DFT results

Ti$_{6}$V$_{6}$CrCu$_{2}$ (Fmmm); optPBE-vdW (remark: doubtful: it includes the strain energy of another functional's geometry); excess enthalpy over a mechanical mixture of I4/mmm Ti$_{2}$V$_{2}$Cu and I4/mmm Ti$_{2}$V$_{2}$Cr: 2.341 meV per atom